{"formula": "Fe3RhPd4", "sg": "Pmma", "xc": "r2SCAN meta-GGA", "Fe 3d PDOS per atom integrated over occupied states": 6.5, "iron 3d band centre (filled states only, Fermi level at zero) [eV]": -3.31, "Rh 4d PDOS per atom integrated over occupied states": 8.4, "rhodium 4d band centre (filled states only, Fermi level at zero) [eV]": -2.55, "Pd 4d PDOS per atom integrated over occupied states": 9.3, "palladium 4d band centre (filled states only, Fermi level at zero) [eV]": -3.34}
{"formula": "LaRhF6", "sg": "R-3", "xc": "r2SCAN meta-GGA", "m* of holes parallel to the (001) plane [m₀]": 30, "hole effective mass along c [m₀]": 14}
{"formula": "Sr2Pd4GaSn3", "sg": "P-4m2", "xc": "r2SCAN meta-GGA", "PDOS(EF) of strontium 4d orbitals per eV per atom of Sr": 0.51, "PDOS(EF) of palladium 4d orbitals per eV per atom of Pd": 0.26, "PDOS(EF) of gallium 4s orbitals per eV per atom of Ga": 0.054, "PDOS(EF) of gallium 4p orbitals per eV per atom of Ga": 0.62, "PDOS(EF) of tin 5s orbitals per eV per atom of Sn": 0.053, "PDOS(EF) of tin 5p orbitals per eV per atom of Sn": 0.61}
{"formula": "MoAgCsCl6", "sg": "P312", "xc": "HSE06 hybrid DFT", "magnitude of the largest Mo magnetic moment within atomic spheres [μ_B]": 1.41}
{"formula": "Al6PtLa2", "sg": "P-3m1", "xc": "r2SCAN meta-GGA", "average Bader volume of La [Å³]": 23.0, "average Bader volume of Pt [Å³]": 34.5, "average Bader volume of Al [Å³]": 17.5}
{"formula": "KTlSeO3", "sg": "P-3m1", "xc": "r2SCAN meta-GGA", "calculated band gap [eV]": 3.46}
{"formula": "GaPdHo", "sg": "Pnma", "xc": "r2SCAN meta-GGA", "Ga 4p PDOS per atom integrated over occupied states": 2.3, "gallium 4p band centre (filled states only, Fermi level at zero) [eV]": -2.53}
{"formula": "Sn2AuMgSr", "sg": "I-4m2", "xc": "r2SCAN meta-GGA", "electronic DOS at the Fermi energy [per eV per atom]": 0.22}
{"formula": "ZnGd2BaO5", "sg": "Pnma", "xc": "r2SCAN meta-GGA", "magnitude of the Zn quadrupole coupling constant [MHz]": 12.0, "maximum zinc nuclear quadrupole resonance (NQR) frequency [MHz]": 3.58}
{"formula": "CsSn2Br5", "sg": "I4/mcm", "xc": "r2SCAN+rVV10", "electric field gradient Vzz at Cs [×10²¹ V/m²]": 0.67, "Cs quadrupolar asymmetry parameter ηQ": 0.00, "magnitude of the Cs quadrupole coupling constant [MHz]": 0.056, "maximum cesium nuclear quadrupole resonance (NQR) frequency [MHz]": 0.012, "electric field gradient Vzz at Sn [×10²¹ V/m²]": 13.3, "Sn quadrupolar asymmetry parameter ηQ": 0.66}
{"formula": "Ho2Cu(SO4)2(TeO3)2", "sg": "P-1", "xc": "HSE06 hybrid DFT", "remark": "4f levels left out", "calculated band gap [eV]": 4.33}
{"formula": "NbBi", "sg": "Pmma", "xc": "r2SCAN+rVV10", "interband ε2 averaged over 800–2500 nm": 30}
{"formula": "TiSrKBr6", "sg": "Cc", "xc": "r2SCAN+U+rVV10", "electron effective mass m* [m₀]": 14.00}
{"formula": "NaHf2Te4", "sg": "P2/m", "xc": "r2SCAN+rVV10", "Fermi-level density of states g(EF) in the presence of SOC [per eV per atom]": 0.36}
{"formula": "Ir3La4", "sg": "I-43d", "xc": "r2SCAN meta-GGA", "plasma frequency ωp [eV]": 2.64, "RMS Fermi velocity [×10⁵ m/s]": 3.09, "product of resistivity and mean free path [×10⁻¹⁶ Ω m²]": 24.9}
{"formula": "Pt4Si", "sg": "I4/m", "xc": "r2SCAN meta-GGA", "electronic DOS at the Fermi energy [per eV per atom]": 0.47}
{"formula": "In3Ir2NiMg3", "sg": "P-62m", "xc": "r2SCAN meta-GGA", "ε′(633 nm)": -7.9, "imaginary part of the dielectric function at 633 nm": 15}
{"formula": "C2H7N5O4", "sg": "P21/c", "xc": "r2SCAN+rVV10", "ΔHf [eV per atom]": -0.32}
{"formula": "hambergite (Be2BO4H)", "xc": "r2SCAN shifted to the HSE06 gap", "refractive index in the long-wavelength limit": 1.57, "clamped-ion dielectric permittivity ε(∞)": 2.47, "n at 589 nm": 1.58, "birefringence Δn at long wavelengths": 0.055, "birefringence Δn at 589 nm": 0.057, "Abbe number (νd)": 93, "experiment": "refractive index 1.591 (hambergite, at 589 nm, single tabulated index), size of the birefringence 0.072 (hambergite, single crystal, at 589 nm)"}
{"formula": "GaAuTe4", "sg": "C2/m", "xc": "r2SCAN+rVV10", "ε2^inter(0.5 eV)": 73, "ε2^inter(0.75 eV)": 55, "ε2^inter(1 eV)": 42, "ε2^inter(1.25 eV)": 39, "ε2^inter(1.5 eV)": 30, "ε2^inter(2 eV)": 26}
{"formula": "FeSbO2Br", "sg": "P21", "xc": "r2SCAN+U+rVV10", "size of the spin moment per iron atom with spin-orbit interaction included [μ_B]": 3.43}
{"formula": "NiCo9W2", "sg": "P4/mmm", "xc": "r2SCAN meta-GGA", "volume per atom [Å^3/atom]": 11.2}
{"formula": "Sr3YTi2O9", "sg": "P-3m1", "xc": "r2SCAN meta-GGA", "first-neighbor distance r(Ti–O) [Å]": 1.88, "first-neighbor distance r(Y–O) [Å]": 2.19, "first-neighbor distance r(Sr–O) [Å]": 2.69}
{"formula": "Li2Mn3PuS6", "sg": "C2/m", "xc": "r2SCAN meta-GGA", "occupied S 3p band centre relative to the VBM [eV]": -3.07}